{"formula": "C₈H₃B₂Br₄MnO₃", "sg": "P1̄, triclinic", "xc": "r2SCAN+rVV10", "mean electron effective mass [electron masses]": 10.00}
{"formula": "Zr₃CuC", "sg": "Cmcm, orthorhombic", "xc": "r2SCAN", "electrons per atom (filled shells, Zr 4d)": 3.0, "band centre from the Fermi level (filled shells, Zr 4d) [eV]": -1.94, "electrons per atom (filled shells, Cu 3d)": 9.6, "band centre from the Fermi level (filled shells, Cu 3d) [eV]": -3.45, "electrons per atom (filled shells, C 2p)": 3.3, "band centre from the Fermi level (filled shells, C 2p) [eV]": -2.98}
{"formula": "SrCaCdAs2", "sg": "Cmc21", "xc": "r2SCAN+SOC", "valence spin splitting [meV]": 8, "valence spin splitting coefficient α [eV Å]": 0.38, "conduction spin splitting [meV]": 0.00}
{"formula": "RhPdBi₂", "sg": "P3̄m1, trigonal", "xc": "r2SCAN", "mean Bader basin volume (Rh) [Å³]": 19.2, "mean Bader basin volume (Pd) [Å³]": 19.5, "mean Bader basin volume (Bi) [Å³]": 24.4}
{"formula": "Pb₂ScSbO₆", "sg": "C2/c, monoclinic", "xc": "r2SCAN shifted to the HSE06 gap", "onset of direct absorption at 1 per μm [eV]": 3.93, "calculated onset above band gap [eV]": 0.05, "onset of direct absorption at 10 per μm [eV]": 4.72, "direct absorption at 589 nm [per μm]": 0.00, "efficiency of an ideal solar cell 0.5 μm thick by direct absorption [%]": 0.1}
{"formula": "Sr₂FeGaO₅", "sg": "Cmc2₁, orthorhombic", "xc": "r2SCAN+U", "distance to the next valence band of its spin [eV]": 0.00}
{"formula": "Mn₃FeAsP₃", "sg": "Pm, monoclinic", "xc": "r2SCAN", "field gradient Vzz (Fe) [×10²¹ V/m²]": -4.37, "field gradient's asymmetry (Fe)": 0.72, "field gradient Vzz (As) [×10²¹ V/m²]": -10.1, "field gradient's asymmetry (As)": 0.31, "quadrupole coupling size (As) [MHz]": 76.0, "highest NQR line (As) [MHz]": 38.6}
{"formula": "Ba₂Pd₆InGe", "sg": "C2/m, monoclinic", "xc": "r2SCAN", "unscreened plasma energy of free electrons [eV]": 3.01, "least unscreened plasma energy over polarisations [eV]": 2.61, "lowest plasmon [eV]": 10.17, "sunlight absorbed by an opaque piece [%]": 47, "daylight through a 10 nm film [%]": 25, "width of hyperbolic range [eV]": 0.00}
{"formula": "YTaPd₆", "sg": "P4/mmm, tetragonal", "xc": "r2SCAN", "absorption of a small sphere in water (400 to 700 nm) [μm²/μm³]": 8.5, "absorption of a small sphere in water (700 to 1350 nm) [μm²/μm³]": 2.1}
{"formula": "Fe₃InSn₂", "sg": "P6/mmm, hexagonal", "xc": "r2SCAN", "formation energy [eV per atom]": 0.05}
{"formula": "LaBi3Fe4O12", "sg": "Pm", "xc": "r2SCAN+U", "distance to the next valence band of its spin [eV]": 0.14}
{"formula": "La₂Ge₂Te", "sg": "R3̄m, rhombohedral", "xc": "r2SCAN+rVV10", "interband ε2 (3 eV)": 9.8, "interband ε2 (5 eV)": 9.6}